First-principles data

We ran r2SCAN on Hf4NiGe4 (#12) and found that its E_f is -0.70 eV atom⁻¹.

When Zn3P2S8 (P-4n2) is calculated with r2SCAN, the E_f is -0.58 eV atom⁻¹.

We ran r2SCAN+rVV10 on Ba2PdGa (#160) and found that its E_f is -0.53 eV atom⁻¹.

When MgSnO3 (#155) is calculated with r2SCAN, the E_f is -2.30 eV atom⁻¹.

We ran r2SCAN+rVV10 on RhHg7As16 (#1) and found that its E_f is 0.08 eV atom⁻¹.

When TaPd12In3 (#123) is calculated with r2SCAN, the E_f is -0.52 eV atom⁻¹.

We ran HSE06 on Ga4SnSb2Te (I-42m) and found that its E_f is -0.23 eV atom⁻¹.

When MnSnF4 (#2) is calculated with r2SCAN+U, the E_f is -2.67 eV atom⁻¹.